Compound, Space group, Case, Theory, Atomic volume [A^3/atom]
Al6NP4As, P3m1, at 8 GPa, rSCAN, 17.7